DFT results

[r2SCAN+rVV10] adsorbate-free Ru (0001) facet, surface Ru atom (bonded to 9 Ru, and to 2 C and 2 Co of the adsorbate; 0.2 Å above the adsorbate-free surface's top heavy atom) beside intact adsorbed dicobalt hexacarbonyl tert-butylacetylene, coverage 0.63 per nm² (remark: partly dissociated, with a bond stretched by over 18%): shortest bond length Ru-Ru = 2.70 Å, longest bond length Ru-Ru = 2.77 Å, bond length Ru-C (to the adsorbate) = 2.16 Å, bond length Ru-Co (to the adsorbate) = 2.63 Å